Re at a substitutional site (Re_Ge) (site 2 of 2) in 4H-Ge (1 in 32) was studied in optB86b-vdW (remark: doubtful: the moment doesn't fit the electron count, so bands are partly filled on this k-mesh), where its net spin moment of the cell equals 0.666 μB and its largest spin moment on one atom equals 0.425 μB.
A neutral In-on-As antisite defect (In_As) (site 1 of 3) in In₅AlAs₃Sb₃ (Pm, #6) (24-atom cell) was studied in r2SCAN meta-GGA (remark: doubtful), where its net spin moment of the cell equals 0.158 μB and its largest spin moment on one atom equals 0.021 μB.